Computed values

ωB97X-D3(BJ) run on gaseous GeCl2(OH)2⁺, doublet, cation of: dichlorodihydroxygermane finished: r(Ge-Cl) (center to ligand) = 2.195 Å, r(Ge-O) (center to ligand) = 1.702 Å, Cl–Ge–Cl angle = 74 degrees, chlorine–germanium–oxygen angle = 117 degrees, O–Ge–O angle = 111 degrees
B3LYP-D4/C-PCM run on first transition state in the aqueous cleavage of the Ge-Cl bond of Ge(OH)3-Cl by OH⁻, 3 further explicit waters, etchant at 1 mol/L, associative path; at this point: Ge-O forms finished: d(Ge–Cl) for the bond to the leaving group = 2.278 Å, imaginary frequency (absolute value) = 55 cm⁻¹, interatomic distance r(Ge-O) for the developing bond = 2.558 Å, entering group–reaction centre–leaving group angle = 170 degrees
ωB97X-D3(BJ) run on gaseous GeCl2Br⁺, singlet, cation of: bromodichlorogermyl radical finished: r(Ge-Cl) (center to ligand) = 2.043 Å, Ge–Br interatomic distance = 2.179 Å, bromine–germanium–chlorine angle = 121 degrees, Cl–Ge–Cl angle = 118 degrees
ωB97X-D3(BJ) run on gaseous GeCl(NH2)2⁺, singlet, cation of: diamidochlorogermanium finished: Ge–Cl interatomic distance = 2.052 Å, r(Ge-N) (center to ligand) = 1.735 Å, chlorine–germanium–nitrogen angle = 118 degrees, N–Ge–N angle = 123 degrees
ωB97X-D3(BJ) run on the gas-phase insertion GeCl4 + SiCl2 → GeCl3SiCl3 finished: product Ge-Cl distance for the bond that was broken = 3.55 Å, MBO(Ge···Cl) for the cleaved bond in the product = 0.02, Ge-Si distance in the product (new bond) = 2.35 Å, Ge–Si Mayer bond order in the product (new bond) = 0.85, Si-Cl distance in the product (new bond) = 2.02 Å, Si–Cl Mayer bond order in the product (new bond) = 1.26
PBE0-D3(BJ) run on gaseous GeCl3 finished: Ge-Cl bond distance, center to ligand = 2.149 Å, IAO partial charge of the central Ge atom = 0.78 e, QTAIM charge on the central Ge = 1.49 e
ωB97X-D3(BJ) run on gaseous GeCl2I2⁺, doublet, cation of: dichlorodiiodogermane finished: r(Ge-Cl) (center to ligand) = 2.073 Å, r(Ge-I) (center to ligand) = 2.500 Å, Cl–Ge–Cl angle = 115 degrees, chlorine–germanium–iodine angle = 114 degrees, I–Ge–I angle = 80 degrees
ωB97X-D3(BJ) run on transition state for the gas-phase ligand-exchange reaction GeCl₄ + Zn(C₂H₅)₂ → GeCl₃CH₂CH₃ + Zn(C₂H₅)Cl, on the S = 0 spin surface finished: r_Ge–Cl (breaking bond) = 2.18 Å, Mayer bond order of the breaking Ge–Cl bond = 0.90, r_Zn–C (breaking bond) = 2.05 Å, Mayer bond order of the breaking Zn–C bond = 0.66, Ge···C separation in the nascent bond = 2.51 Å, Mayer bond order of the forming Ge-C bond = 0.38